Simulation summary

Crystal  Symmetry  Theory  Remark  Mean density of states in a window of roughly ±0.2 eV centred on EF [states/eV per atom]
C3HfSiTi3  R3m  r²SCAN+SOC  -  0.270
Hf2S4Te2Zr  P3m1  vdW-DF3-opt1  -  0.267
CaO6PPd  P312  r2SCAN  doubtful: the average over energy may be far from the value at the Fermi level itself, and can even change the other way  0.659
Hg3Se2Sn2Te3  Imm2  r2SCAN  -  0.283